Compound  Symmetry  Functional  Result
tetragonal KNiF2  P4/mmm, #123  r²SCAN linear response  magnon bandwidth from linear-response theory 90 meV; linear-response Curie–Weiss temperature ΘCW -166 K; spin-wave velocity (linear response) 31.9 km/s
orthorhombic CaFe2Se4  Cccm, #66  r²SCAN linear response  magnon bandwidth from linear-response theory 187 meV; linear-response Curie–Weiss temperature ΘCW -1600 K; spin-wave velocity (linear response) 79.4 km/s; Néel temperature in the mean-field approximation (linear response) 1481 K
Sr2Cu2CoO2Se2  I4/mmm  r²SCAN linear response  magnon bandwidth from linear-response theory 58 meV; linear-response Curie–Weiss temperature ΘCW -205 K; spin-wave velocity (linear response) 23.6 km/s
orthorhombic TlFeO2  Ima2, #46  r²SCAN linear response  magnon bandwidth from linear-response theory 168 meV; linear-response Curie–Weiss temperature ΘCW -1401 K; spin-wave velocity (linear response) 53.3 km/s
orthorhombic RbFe2Te3  Cmcm, #63  r²SCAN linear response  magnon bandwidth from linear-response theory 261 meV; linear-response Curie–Weiss temperature ΘCW -930 K; spin-wave velocity (linear response) 76.8 km/s
triclinic CrTiO3  P-1, #2  r²SCAN linear response  magnon bandwidth from linear-response theory 910 meV; linear-response Curie–Weiss temperature ΘCW -147 K; spin-wave velocity (linear response) 26.0 km/s; Néel temperature in the mean-field approximation (linear response) 600 K
W3Mo2Cl15  R-3  r²SCAN linear response  magnon bandwidth from linear-response theory 121 meV; linear-response Curie–Weiss temperature ΘCW -486 K; spin-wave velocity (linear response) 31.5 km/s
tetragonal ZrMnAs2  I-42d, #122  r²SCAN linear response  magnon bandwidth from linear-response theory 31 meV; linear-response Curie–Weiss temperature ΘCW -276 K; spin-wave velocity (linear response) 13.8 km/s